Q: What does r2SCAN+rVV10 give for InBiBr6 (C2, monoclinic)?
A: The effective mass of electrons at an angle of 10° to the normal of the (100) plane is 1.0 m0, the effective electron mass in the b direction is 1.3 m0 and the electron mass 10° off the c-axis is 1.8 m0.

Q: What does r²SCAN give for W2ZnLa2Ba2O12 (R-3, rhombohedral)?
A: The effective mass of conduction electrons within the a–b plane is 2.3 m0 and the electron mass parallel to the c-axis is 30 m0.

Q: What does r²SCAN give for BeKP (C2/m, monoclinic)?
A: The effective electron mass in the b direction is 0.45 m0, the electron effective mass at 16° from [101] is 1.5 m0 and the electron effective mass at 24° from [10−1] is 5.1 m0.

Q: What does r²SCAN give for CsKPbO3 (Cmcm)?
A: The electron mass parallel to the c-axis is 0.39 m0, the effective electron mass in the b direction is 0.62 m0 and the conduction-band effective mass along a is 0.64 m0.

Task: estimate the r2SCAN+rVV10 result for C14H17N3O3 (P-1, triclinic).
Answer: electron m* at 6° relative to the a axis 1.6 m0 and electron effective mass at 7° from the b axis 17 m0

Q: What does r2SCAN+rVV10 give for chalcopyrite-ordered GaSb0.5As0.5?
A: The effective mass of conduction electrons within the a–b plane is 0.047 m0 and the electron mass parallel to the c-axis is 0.045 m0.

Task: estimate the r2SCAN+rVV10 result for Rb2PaPo3 (C2/m).
Answer: electron m* at 6° relative to the a axis 15 m0, effective electron mass in the b direction 23 m0 and electron effective mass at 6° from the normal to the ab plane 38 m0

Q: What does r2SCAN+U+rVV10 give for NiCsSbCl6 (P312, trigonal)?
A: The effective mass of conduction electrons within the a–b plane is 20 m0 and the electron mass parallel to the c-axis is 24 m0.

Task: estimate the r2SCAN+rVV10 result for YbCa2Sb2 (P-3m1, trigonal).
Answer: effective mass of conduction electrons within the a–b plane 0.44 m0 and electron mass parallel to the c-axis 0.58 m0

Q: What does r2SCAN+rVV10 give for Na4P2Se6 (Cmce)?
A: The conduction-band effective mass along a is 0.41 m0, the effective electron mass in the b direction is 0.46 m0 and the electron mass parallel to the c-axis is 0.48 m0.

Task: estimate the r2SCAN+U result for VTiO4 (Cmmm, orthorhombic).
Answer: conduction-band effective mass along a 0.75 m0 and electron mass parallel to the c-axis 1.5 m0

Q: What does r2SCAN+rVV10 give for SnAuAgBaSe4 (C2, monoclinic)?
A: The electron mass 12° off the c-axis is 0.25 m0, the effective mass of electrons at an angle of 12° to the normal of the (100) plane is 0.39 m0 and the effective electron mass in the b direction is 0.57 m0.

Q: What does r2SCAN+rVV10 give for Ce2Tl3RbS6 (C2/m, monoclinic)?
A: The effective electron mass in the b direction is 8.8 m0 and the electron mass parallel to the c-axis is 27 m0.

Task: estimate the r2SCAN+rVV10 result for CoY6Cl10 (P-1, triclinic).
Answer: electron effective mass at 14° from [01−1] 11 m0, electron m* at 4° relative to the a axis 32 m0 and electron effective mass at 19° from [111] 46 m0

Q: What does r2SCAN+rVV10 give for C11H14N2O3 (P1, triclinic)?
A: The electron effective mass at 7° from [1−10] is 8.8 m0, the electron effective mass at 14° from [111] is 12 m0 and the electron effective mass at 2° from [11−1] is 25 m0.

Task: estimate the r2SCAN+rVV10 result for AgNaKBr3 (P21/m, monoclinic).
Answer: effective electron mass in the b direction 0.42 m0, electron m* at 2° relative to the a axis 0.57 m0 and electron effective mass at 2° from the normal to the ab plane 0.65 m0

Q: What does r²SCAN give for CrMnK3O8 (R3m, rhombohedral)?
A: The effective mass of conduction electrons within the a–b plane is 25 m0.

Q: What does r2SCAN+rVV10 give for C14H16N2OPd (P-1, triclinic)?
A: The electron effective mass at 5° from [1−10] is 8.7 m0 and the electron mass 10° off the c-axis is 11 m0.

Q: What does r2SCAN+rVV10 give for NbSe2Br2 (P-1, triclinic)?
A: The electron m* at 13° relative to the a axis is 0.60 m0, the m_e* at 13° from the (010) plane normal is 2.7 m0 and the electron effective mass at 13° from the normal to the ab plane is 5.2 m0.

Q: What does r2SCAN+U give for RuRhNiO6 (P-31c, trigonal)?
A: The effective mass of conduction electrons within the a–b plane is 2.4 m0 and the electron mass parallel to the c-axis is 17 m0.

Task: estimate the r2SCAN+rVV10 result for Bi3PS3 (P21/m, monoclinic).
Answer: effective electron mass in the b direction 0.19 m0, effective mass of electrons at an angle of 2° to the normal of the (100) plane 0.24 m0 and electron mass 2° off the c-axis 0.50 m0

Task: estimate the r2SCAN+rVV10 result for Ga2SeS (P-3m1).
Answer: effective mass of conduction electrons within the a–b plane 0.45 m0 and electron mass parallel to the c-axis 0.80 m0

Q: What does r²SCAN give for Ag3RhCl6 (P21/c)?
A: The effective electron mass in the b direction is 1.3 m0, the effective mass of electrons at an angle of 8° to the normal of the (100) plane is 2.0 m0 and the electron mass 8° off the c-axis is 4.0 m0.

Task: estimate the r²SCAN result for strontium metaborate (Cc, monoclinic).
Answer: conduction-band effective mass along the [101] axis 0.44 m0, effective electron mass in the b direction 0.58 m0 and electron effective mass at 7° from [10−1] 0.72 m0

Task: estimate the r2SCAN+rVV10 result for C8H16Au2N8Zn (C2/m, monoclinic).
Answer: electron mass parallel to the c-axis 0.17 m0, effective electron mass in the b direction 2.5 m0 and electron effective mass perpendicular to the bc plane 8.3 m0

Q: What does r²SCAN give for Sc2NiBaS4 (Cmcm, orthorhombic)?
A: The conduction-band effective mass along a is 0.59 m0, the effective electron mass in the b direction is 1.8 m0 and the electron mass parallel to the c-axis is 1.9 m0.

Task: estimate the r2SCAN+rVV10 result for OsOBr2 (Immm, orthorhombic).
Answer: conduction-band effective mass along a 0.088 m0, effective electron mass in the b direction 8.4 m0 and electron mass parallel to the c-axis 42 m0

Q: What does r2SCAN+rVV10 give for PuCsGeS4 (P-1, triclinic)?
A: The electron effective mass at 8° from [1−10] is 4.8 m0 and the electron effective mass at 6° from [110] is 37 m0.

Q: What does r²SCAN give for CuNiSbS4 (Imma)?
A: The electron mass parallel to the c-axis is 0.38 m0, the conduction-band effective mass along a is 0.50 m0 and the effective electron mass in the b direction is 0.74 m0.

Q: What does r²SCAN give for Cs2Sr2PuO6 (C2/m)?
A: The conduction-band effective mass along a is 11 m0, the effective electron mass in the b direction is 14 m0 and the electron effective mass perpendicular to the ab plane is 39 m0.

Task: estimate the r2SCAN+rVV10 result for MgCa2Rb3Cl9 (P-3m1, trigonal).
Answer: effective mass of conduction electrons within the a–b plane 0.42 m0 and electron mass parallel to the c-axis 0.41 m0

Task: estimate the r²SCAN result for calcium magnesium dioxide (Pnma, orthorhombic).
Answer: effective electron mass in the b direction 0.38 m0, conduction-band effective mass along a 0.48 m0 and electron mass parallel to the c-axis 0.54 m0